Crystal  Space group  System  Functional  Remark  Substitution energy E$_{sub}$ [eV]
tetragonal AgCuGeHgS$_4$  I-4  substitutional arsenic impurity at the sulfur site, 1-in-16 replacement  HSE06  doubtful: it includes the strain energy of another functional's geometry  1.48